Calculated properties

Compound; Space group; System; expt.; Functional; Remark; Result
K2H6CoP2O8; C2/m; -; -; HSE06; -; "theoretical maximum bandgap in the neighbourhood of the Fermi energy 4.881 eV; theoretical gap between the highest occupied and lowest unoccupied levels 4.881 eV; maximum site-projected spin moment 2.725 μB"
hexagonal perovskite Ta₄Ba₅O₁₅; -; phosphorus on the oxygen site (site 1 of 3), 1 of 15 replaced; undoped Ta4Ba5O15 (hexagonal layered perovskite, P-3m1): optical gap 3.97 eV (powder, 298 K, UV-vis diffuse reflectance); TASK; doubtful; theoretical maximum bandgap in the neighbourhood of the Fermi energy 1.474 eV